* NiCuAl2 (space group P4/mmm): DFT-PBEsol density of states within about 0.2 eV of the Fermi energy 0.239 states/eV per atom, mean Fermi speed 8.929 10⁵ m/s